Computed values

Cu15TaNb4S20 (P-42m), (001) surface by r2SCAN meta-GGA => γ_surf 0.27 J m-2